DFT results

crystal, space group, system, functional, lowest optical phonon at the zone centre (negative if imaginary) [cm⁻¹], mean electronic relative permittivity, long-wavelength refractive index (mean over directions)
Li2AgAsS4, "I-42m, #121", "(100) biaxial strain, ε = +1.5%", DFT-PBEsol, 50.27, 6.473, 2.544